Q: What does HSE06 hybrid DFT give for v_Ge× in Rh₅Sr₂Ge₄ (space group Fmmm) (33-atom supercell)?
A: The density of states N(E) averaged over approximately EF ± 0.4 eV is 0.286 states/eV per atom.

Q: What does HSE06 hybrid DFT give for the (100) facet of AgCa₂ (space group I4/mmm) (t_film = 9.2 Å) (remark: doubtful)?
A: The density of states N(E) averaged over approximately EF ± 0.2 eV is 0.702 states/eV per atom.

Task: estimate the r²SCAN+D3(BJ)-ATM result for the (001) surface of Ti2NbCN2 (space group I4/mmm) (12.8 Å film).
Answer: WF 2.99 eV

Q: What does GGA-PBEsol give for Co substituting for Pt in EuPt2 (space group Fd-3m) (1 in 16)?
A: The a-axis lattice constant is 7.634 Å, the ⟨dNN⟩ (dopant site, 6-fold coordination) is 2.599 Å and the relative change in mean atomic volume is -1.263 %.

Q: What does optB88-vdW give for the (11-20) surface of NaLi2LaP2 (space group P-3m1) (10.7 Å film)?
A: The E_vac − E_CBM is 2.74 eV.

Q: What does HSE06 hybrid DFT give for a neutral As-on-Sb antisite (site 1 of 3) in In3AlAsSb3 (space group P3m1) (32-atom cell)?
A: The density of states N(E) averaged over approximately EF ± 0.4 eV is 0.037 states/eV per atom.

Task: estimate the r2SCAN meta-GGA result for the (11-20) facet of GaPdO₂ (space group R-3m) (t_film = 13.2 Å).
Answer: γ_surf 1.40 J m-2

Q: What does MACE-MPA-0 (machine-learned potential) give for UPt2Sn (space group P63/mmc)?
A: The E_form is -0.53 eV per atom.

Task: estimate the r²SCAN+D3(BJ) result for the (101) surface of Y5Sc4In4 (space group I4/m) (8.8 Å film).
Answer: WF 3.25 eV

Task: estimate the PET-OMat-S (machine-learned potential) result for Pt_Ge× (7-fold site) in Al₆PtY₂Ge₄ (space group R-3m) (52-site supercell, all Δμ = 0 relative to the elemental phases).
Answer: energy of formation -1.51 eV

Task: estimate the optPBE-vdW result for Sr substituting for La (site 2 of 2) in La2YScO6 (space group R3) (1 in 6).
Answer: total magnetic moment per cell 0.935 μB and highest spin magnetic moment among all atomic sites 0.137 μB

Q: What does GGA-PBEsol give for the (100) surface of TiSiSb (space group P4/nmm) (10.8 Å film)?
A: The WF is 4.31 eV.

Task: estimate the GGA-PBEsol result for Se_S in LiSbS (space group P2₁/m) (substituted fraction x = 1/8).
Answer: substitutional energy 0.30 eV

Task: estimate the v2-sregTM result for Co4PtNi2 (space group Cm).
Answer: density of states N(E) averaged over approximately EF ± 0.4 eV 1.075 states/eV per atom, spin polarization near the Fermi level -71.09 % and highest spin magnetic moment among all atomic sites 1.848 μB

Q: What does GGA-PBEsol give for the (0001) facet of IrSr₃N₃ (space group P6₃/m) (t_film = 13.1 Å)?
A: The density of states N(E) averaged over approximately EF ± 0.2 eV is 0.816 states/eV per atom.

Task: estimate the r2SCAN meta-GGA result for the (0001) facet of Zn₃Mo (space group P6₃/mmc) (t_film = 11.1 Å).
Answer: avg. NN distance rNN 2.631 Å, distance between the top and bottom atomic planes of the slab 9.151 Å and shortest interatomic distance 2.594 Å

Task: estimate the HSE06 hybrid DFT result for HgAs₂ (space group I4₁22).
Answer: calculated energy gap 0.00 eV

Task: estimate the GGA-PBEsol result for Ga₂Ca₃Ge₄ (space group C2/m).
Answer: density of states N(E) averaged over approximately EF ± 0.2 eV 0.178 states/eV per atom, G_VRH 29.95 GPa, Hill-averaged Young's modulus 75.88 GPa, Poisson's ratio from the Hill-averaged bulk and shear moduli 0.267, longitudinal sound speed in the polycrystalline material 4.478 km s⁻¹ and transverse sound velocity vt of the polycrystalline aggregate 2.526 km s⁻¹

Q: What does GGA-PBEsol give for Zr2Fe3Si (space group P63/mmc)?
A: The net spin moment is 0.64 Bohr magnetons per atom.

Q: What does r²SCANh give for a neutral O vacancy (next to 2 Cd and 4 Mg) in MgCdO2 (space group Pmmn) (32-atom cell)?
A: The calculated largest gap near EF is 2.183 eV and the calculated energy separation between the highest filled and lowest empty states is 2.183 eV.

Q: What does GGA-PBEsol give for Pt_Pd in In₃Pd₂ (space group P-3m1) (substituted fraction x = 1/12)?
A: The substitutional energy is 0.02 eV.

Q: What does AM05 give for a neutral Si-on-Ta antisite in ZrTiTa2Si8 (space group Amm2) (36-atom cell)?
A: The density of states N(E) averaged over approximately EF ± 0.4 eV is 0.380 states/eV per atom.

Task: estimate the GAM result for Ga_Zn (site 2 of 2) in Zn₃Hg₃Cd₂Te₈ (space group P-4) (substituted fraction x = 1/6) (remark: doubtful).
Answer: substitutional energy 0.14 eV

Q: What does r2SCAN meta-GGA give for a neutral Au vacancy in Ta3Au (space group P4/mmm) (32-atom cell, Ta-rich)?
A: The energy of formation is 2.25 eV.